Ti2Ta2SeS [Imma, #74]
functional: DFT (LDA)
remark: doubtful: it includes the strain energy of another functional's geometry
energy of mixing from TiTaSe and TiTaS in the P4/nmm structure: 5.898 meV/atom